Simulation summary

rev-vdW-DF2 run on GeSiHF7 (R3m, no. 160) finished: volume per atom = 16.4 A^3/atom
r2SCAN meta-GGA run on Sc2CuGa8 (P4/mmm, no. 123) finished: volume per atom = 16.7 A^3/atom